Simulation summary

perovskite LaAlO3 ((001) film at -3% biaxial strain, space group I4/mcm, pseudocubic axes a ≤ b) was studied in PBEsol (remark: the same calculation in r2SCAN+rVV10 missed its lab check; r2SCAN+rVV10 missed a lab check of how strain shifts anatase's soft mode), where its frequency of the a-polarised soft phonon equals 199 cm-1, its b-axis soft-mode frequency equals 199 cm-1, its soft-mode frequency (E ∥ c) equals 193 cm-1, its ratio of the soft-mode dielectric strength to the ionic permittivity along a equals 0.74, its relative weight of the soft mode in the phonon part of the permittivity (E ∥ b) equals 0.74 and its soft-mode dielectric strength normalised to the sum over all polar phonons (E ∥ c) equals 0.76.
anatase TiO2 with 1 Hf for Ti in 8 formula units ((001) film at -2% biaxial strain, space group P-42m, the ideal anatase cell's axes a ≤ b) was studied in PBEsol (remark: the same calculation in r2SCAN+rVV10 missed its lab check; its symmetry isn't settled; r2SCAN+rVV10 missed a lab check of how strain shifts anatase's soft mode), where its frequency of the a-polarised soft phonon equals 136 cm-1, its b-axis soft-mode frequency equals 136 cm-1, its soft-mode frequency (E ∥ c) equals 287 cm-1, its ratio of the soft-mode dielectric strength to the ionic permittivity along a equals 0.11, its relative weight of the soft mode in the phonon part of the permittivity (E ∥ b) equals 0.11 and its soft-mode dielectric strength normalised to the sum over all polar phonons (E ∥ c) equals 0.43.
Be-doped rock-salt MgO (2 Be replacing Mg in 16 formula units) (single SQS, zero stress, space group Cm, pseudocubic a ≤ b ≤ c) was studied in LDA (remark: the same calculation in r2SCAN+rVV10 missed its lab check), where its frequency of the a-polarised soft phonon equals 449 cm-1, its b-axis soft-mode frequency equals 449 cm-1, its soft-mode frequency (E ∥ c) equals 403 cm-1, its ratio of the soft-mode dielectric strength to the ionic permittivity along a equals 0.10, its relative weight of the soft mode in the phonon part of the permittivity (E ∥ b) equals 0.10 and its soft-mode dielectric strength normalised to the sum over all polar phonons (E ∥ c) equals 0.18.
Within LDA, anatase TiO₂:Dy (2 Dy replacing Ti, 1 O vacancy, 8-formula-unit cell) (energetically preferred among sampled configurations, mechanically free, P1 structure, axes a ≤ b of the anatase parent cell) (remark: the same calculation in r2SCAN+rVV10 missed its lab check; the anatase cell is probably only metastable; the anatase cell is partly reconstructed) is found to have a frequency of the a-polarised soft phonon of 438 cm-1, a b-axis soft-mode frequency of 124 cm-1, a soft-mode frequency (E ∥ c) of 269 cm-1, a ratio of the soft-mode dielectric strength to the ionic permittivity along a of 0.14, a relative weight of the soft mode in the phonon part of the permittivity (E ∥ b) of 0.20 and a soft-mode dielectric strength normalised to the sum over all polar phonons (E ∥ c) of 0.10.
a (100)-oriented TiO₂/GeO₂ superlattice in the rutile structure (2 and 2 cation planes in turn, stress-free, space group Pmn21, the ideal rutile cell's axes) was studied in LDA (remark: the same calculation in r2SCAN+rVV10 missed its lab check; undoped rutile TiO2 comes out much too soft), where its frequency of the a-polarised soft phonon equals 269 cm-1, its b-axis soft-mode frequency equals 238 cm-1, its soft-mode frequency (E ∥ c) equals 114 cm-1, its ratio of the soft-mode dielectric strength to the ionic permittivity along a equals 0.59, its relative weight of the soft mode in the phonon part of the permittivity (E ∥ b) equals 0.50 and its soft-mode dielectric strength normalised to the sum over all polar phonons (E ∥ c) equals 0.58.
Within LDA, a perovskite (SrTiO₃)_8 cell with In occupying 1 and Ta occupying 1 of the Ti positions (lowest-energy configuration found, zero stress, space group Cm, pseudocubic axes with a ≤ b ≤ c) (remark: the same calculation in r2SCAN+rVV10 missed its lab check; functionals give different space groups; the cell is polar, so this may be a frozen ferroelectric's response; omits the quantum motion that keeps real SrTiO3 non-polar) is found to have a frequency of the a-polarised soft phonon of 144 cm-1, a b-axis soft-mode frequency of 32 cm-1, a soft-mode frequency (E ∥ c) of 32 cm-1, a ratio of the soft-mode dielectric strength to the ionic permittivity along a of 0.21, a relative weight of the soft mode in the phonon part of the permittivity (E ∥ b) of 0.58 and a soft-mode dielectric strength normalised to the sum over all polar phonons (E ∥ c) of 0.58.
Within PBEsol, TiO₂ in the rutile structure with In on 4 of the Ti sites and vacancies on 2 of the O sites in 8 formula units (lowest arrangement found, stress-free, space group Imma, the ideal rutile cell's axes a ≤ b) (remark: the same calculation in r2SCAN+rVV10 missed its lab check; the rutile cell is probably only metastable; undoped rutile TiO2 comes out much too soft) is found to have a frequency of the a-polarised soft phonon of 147 cm-1, a b-axis soft-mode frequency of 147 cm-1, a soft-mode frequency (E ∥ c) of 86 cm-1, a ratio of the soft-mode dielectric strength to the ionic permittivity along a of 0.17, a relative weight of the soft mode in the phonon part of the permittivity (E ∥ b) of 0.17 and a soft-mode dielectric strength normalised to the sum over all polar phonons (E ∥ c) of 0.21.
Within r2SCAN+rVV10, anatase TiO₂:In (2 In replacing Ti, 1 O vacancy, 12-formula-unit cell) (energetically preferred among sampled configurations, mechanically free, P1 structure, axes a ≤ b of the anatase parent cell) (remark: this method missed its lab check) is found to have a frequency of the a-polarised soft phonon of 131 cm-1, a b-axis soft-mode frequency of 84 cm-1, a soft-mode frequency (E ∥ c) of 365 cm-1, a ratio of the soft-mode dielectric strength to the ionic permittivity along a of 0.14, a relative weight of the soft mode in the phonon part of the permittivity (E ∥ b) of 0.11 and a soft-mode dielectric strength normalised to the sum over all polar phonons (E ∥ c) of 0.11.
Within PBEsol, perovskite SrTiO3 ((001) film clamped to the lattice of SrIrO3, space group Ima2, pseudocubic axes a ≤ b) (remark: the same calculation in r2SCAN+rVV10 missed its lab check; the cell is polar, so this may be a frozen ferroelectric's response; r2SCAN+rVV10 missed a lab check of how strain shifts anatase's soft mode; omits the quantum motion that keeps real SrTiO3 non-polar) is found to have a frequency of the a-polarised soft phonon of 31 cm-1, a b-axis soft-mode frequency of 31 cm-1, a soft-mode frequency (E ∥ c) of 46 cm-1, a ratio of the soft-mode dielectric strength to the ionic permittivity along a of 0.44, a relative weight of the soft mode in the phonon part of the permittivity (E ∥ b) of 0.44 and a soft-mode dielectric strength normalised to the sum over all polar phonons (E ∥ c) of 0.32.
Within r2SCAN+rVV10, rutile TiO₂ with 1 Ti replaced by Mg and 2 interstitial hydrogen in a supercell of 16 formula units (zero-stress geometry in P1̄, lowest-energy atomic arrangement found, directions of the perfect rutile cell, taking a ≤ b) (remark: this method missed its lab check; the rutile cell can't hold a distortion that may lower it; functionals disagree on whether it's polar; undoped rutile TiO2 comes out much too soft) is found to have a frequency of the a-polarised soft phonon of 142 cm-1, a b-axis soft-mode frequency of 70 cm-1, a soft-mode frequency (E ∥ c) of 49 cm-1, a ratio of the soft-mode dielectric strength to the ionic permittivity along a of 0.33, a relative weight of the soft mode in the phonon part of the permittivity (E ∥ b) of 0.24 and a soft-mode dielectric strength normalised to the sum over all polar phonons (E ∥ c) of 0.43.
rutile TiO₂ with 1 Ti replaced by Al and 1 interstitial hydrogen in a supercell of 8 formula units (most stable configuration found, (110)-oriented film coherently strained on IrO₂, P1 symmetry, ideal rutile axes with a ≤ b) was studied in r2SCAN+rVV10 (remark: this method missed its lab check; the cell is polar, so this may be a frozen ferroelectric's response; r2SCAN+rVV10 missed a lab check of how strain shifts anatase's soft mode; undoped rutile TiO2 comes out much too soft), where its frequency of the a-polarised soft phonon equals 66 cm-1, its b-axis soft-mode frequency equals 66 cm-1, its soft-mode frequency (E ∥ c) equals 110 cm-1, its ratio of the soft-mode dielectric strength to the ionic permittivity along a equals 0.10, its relative weight of the soft mode in the phonon part of the permittivity (E ∥ b) equals 0.10 and its soft-mode dielectric strength normalised to the sum over all polar phonons (E ∥ c) equals 0.22.
anatase TiO2 ((112) film at -1% biaxial strain, space group C2/c, the ideal anatase cell's axes a ≤ b) was studied in r2SCAN+rVV10 (remark: this method missed its lab check; r2SCAN+rVV10 missed a lab check of how strain shifts anatase's soft mode), where its frequency of the a-polarised soft phonon equals 240 cm-1, its b-axis soft-mode frequency equals 240 cm-1, its soft-mode frequency (E ∥ c) equals 346 cm-1, its ratio of the soft-mode dielectric strength to the ionic permittivity along a equals 0.42, its relative weight of the soft mode in the phonon part of the permittivity (E ∥ b) equals 0.42 and its soft-mode dielectric strength normalised to the sum over all polar phonons (E ∥ c) equals 0.99.
Within r2SCAN+rVV10, anatase TiO₂ with scandium replacing 3 of the titanium atoms and 1 scandium interstitial in every 16 formula units (energetically preferred among sampled configurations, mechanically free, P1 structure, axes a ≤ b of the anatase parent cell) (remark: this method missed its lab check; the cell is polar, so this may be a frozen ferroelectric's response) is found to have a frequency of the a-polarised soft phonon of 65 cm-1, a b-axis soft-mode frequency of 122 cm-1, a soft-mode frequency (E ∥ c) of 331 cm-1, a ratio of the soft-mode dielectric strength to the ionic permittivity along a of 0.21, a relative weight of the soft mode in the phonon part of the permittivity (E ∥ b) of 0.21 and a soft-mode dielectric strength normalised to the sum over all polar phonons (E ∥ c) of 0.11.
a (111)-oriented SrTiO₃/LaAlO₃ perovskite superlattice (repeat unit of 1 + 1 cation layers, cell fully relaxed in I4̄, pseudocubic a, b, c from shortest to longest) was studied in r2SCAN+rVV10 (remark: this method missed its lab check; its symmetry isn't settled; omits the quantum motion that keeps real SrTiO3 non-polar), where its frequency of the a-polarised soft phonon equals 14 cm-1, its b-axis soft-mode frequency equals 14 cm-1, its soft-mode frequency (E ∥ c) equals 143 cm-1, its ratio of the soft-mode dielectric strength to the ionic permittivity along a equals 0.71, its relative weight of the soft mode in the phonon part of the permittivity (E ∥ b) equals 0.71 and its soft-mode dielectric strength normalised to the sum over all polar phonons (E ∥ c) equals 0.26.
perovskite GdScO3 (stress-free, space group Pnma, pseudocubic axes a ≤ b ≤ c) was studied in LDA (remark: the same calculation in r2SCAN+rVV10 missed its lab check), where its frequency of the a-polarised soft phonon equals 137 cm-1, its b-axis soft-mode frequency equals 174 cm-1, its soft-mode frequency (E ∥ c) equals 174 cm-1, its ratio of the soft-mode dielectric strength to the ionic permittivity along a equals 0.60, its relative weight of the soft mode in the phonon part of the permittivity (E ∥ b) equals 0.28 and its soft-mode dielectric strength normalised to the sum over all polar phonons (E ∥ c) equals 0.28.
Within PBEsol, Ga-doped rutile TiO₂ with 2 Ga replacing Ti and 1 O vacancy per 8 formula units ((110) epilayer, -2% biaxial strain, most stable atomic arrangement identified, sp. gr. Cm, ideal rutile crystal axes chosen so that a ≤ b) (remark: the same calculation in r2SCAN+rVV10 missed its lab check; for one orientation of the dopants; the cell is polar, so this may be a frozen ferroelectric's response; r2SCAN+rVV10 missed a lab check of how strain shifts anatase's soft mode; undoped rutile TiO2 comes out much too soft) is found to have a frequency of the a-polarised soft phonon of 59 cm-1, a b-axis soft-mode frequency of 59 cm-1, a soft-mode frequency (E ∥ c) of 288 cm-1, a ratio of the soft-mode dielectric strength to the ionic permittivity along a of 0.61, a relative weight of the soft mode in the phonon part of the permittivity (E ∥ b) of 0.61 and a soft-mode dielectric strength normalised to the sum over all polar phonons (E ∥ c) of 0.22.